{"formula": "Ni3Sn2", "sg": "R-3m", "case": "(10-11) surface, 4.4 Å film", "xc": "r2SCAN meta-GGA", "work function [eV]": 4.54}